crystal	symmetry	system	method	mean initial-state EB(Se 3d5/2) [eV]	maximum Se 3d5/2 BE difference between sites (initial-state estimate) [eV]
Y₂Cu₂O₂(OH)SeS	R3̄m, No. 166	element: Se	r²SCAN, initial state alone	53.29	0.00